First-principles data

Crystal & Case & Method & Remark & Result \\
\hline
a free-standing (100) film of 8 cation layers cut from tetragonal (P42/nmc) Hf0.5Zr0.5O2 & indexed on a 3.6 × 3.6 × 5.2 Å cell, Hf and Zr in alternate planes, with 4 H2O taken up on each face per 37 Å² cell & PBEsol on r2SCAN+rVV10 geometries & not checked against measurements; some molecules are loosely bound and turn easily; sensitive to the arrangement of H & absolute vacuum-level difference between the two surfaces 0.00 eV \\
a free-standing (100) film of 6 cation layers cut from polar orthorhombic (Pca21) HfO2 & polar axis c, with 2 H2O taken up on each face per 25 Å² cell & r2SCAN+rVV10 & not checked against measurements; sensitive to the arrangement of H & absolute vacuum-level difference between the two surfaces 0.01 eV; ΔIP vs. bare film (bulk VBM reference, mean of both surfaces) -1.81 eV \\
substrate-free ultrathin film of anatase-type TiO₂ (parent space group I41/amd, (101) orientation, 4 cation layers) & 2×1 surface unit cell, area 39 Å², H₂O adsorbed on both sides, 4 on each & r2SCAN on r2SCAN+rVV10 geometries & not checked against measurements; some molecules are loosely bound and turn easily; sensitive to the arrangement of H & absolute vacuum-level difference between the two surfaces 0.01 eV \\
a free-standing (110) film of 8 cation layers cut from polar orthorhombic (Pca21) ZrO2 & polar axis c, with 2 H2O taken up on each face per 37 Å² cell & PBEsol on r2SCAN+rVV10 geometries & not checked against measurements; sensitive to the arrangement of H & absolute vacuum-level difference between the two surfaces 0.01 eV \\
isolated Al₂O₃(100) slab of 6 cation layers built from the θ phase (C2/m) & orientation referred to a 11.8 Å × 2.9 Å × 5.6 Å cell, 2×1 periodic cell, after adsorption of 1 NH₃ per 33 Å² on each face & PBEsol on r2SCAN+rVV10 geometries & not checked against measurements; sensitive to the arrangement of H & absolute vacuum-level difference between the two surfaces 0.00 eV \\
unsupported (010) thin film of β-phase (C2/m) Ga₂O₃ with a thickness of 10 cation layers & reference cell for hkl: 12.2 × 3.0 × 5.8 Å, adsorbate loading per face: 3 HCl per 69 Å² & PBEsol on r2SCAN+rVV10 geometries & not checked against measurements; sensitive to the arrangement of H & absolute vacuum-level difference between the two surfaces 0.36 eV \\